cristobalite-type GeO2 (0 0 1) surface in P41212, 9.1 Å film by HSE03 → theoretical minimum direct energy gap 3.286 eV; vs experiment: bulk GeO2 (rutile, P42/mnm): optical gap 5.35 eV (direct-allowed transition)
NaLuO2 (0 0 1) surface in I41/amd, 7.5 Å film by vdW-DF-C09 (remark: doubtful: it includes the strain energy of another functional's geometry) → surface energy per unit area 1.12 J m-2
CaHg in Cmmm, under +1% of biaxial strain in the (110) plane by DFT (PBEsol) → lattice constant a 5.228 Å, b 5.312 Å, length of lattice vector c 3.756 Å
ZnGeN2 (11-20) surface in R3m, 6.4 Å film by DFT (PBE) → electron affinity (EA) 4.87 eV
Zr2Si (1 0 1) surface in I4/mcm, 4.1 Å film by DFT (PBE) (remark: doubtful: it includes the strain energy of another functional's geometry) → surface energy per unit area 1.93 J m-2
wurtzite MgTe (10-10) surface, 15.8 Å film by HSE06@PBE → theoretical minimum direct energy gap 3.249 eV; vs experiment: bulk MgTe (β, wurtzite, P63mc): band gap 3.49 eV (direct)
Zr5Al2C3 in C2/m by DFT (PBE) → D(E) averaged from about 0.4 eV below to about 0.4 eV above EF 0.345 states/eV per atom
Bi2BrI5 in Cm, neutral Br interstitial, 24-atom cell, from the pure elements by DFT-LDA (remark: doubtful) → defect formation enthalpy ΔHf 0.16 eV